First-principles data

Crystal, Space group, System, Theory, Electronic density of states near the Fermi level (within about 0.4 eV) [states/eV per atom], Total magnetic moment per cell [μB], Maximum atom-resolved spin moment [μB]
Ca₂NiAuN, P4/mmm, "neutral Vac(N) defect, supercell size: 30 atoms", GGA-PBEsol, 0.518, 0.015, 0.003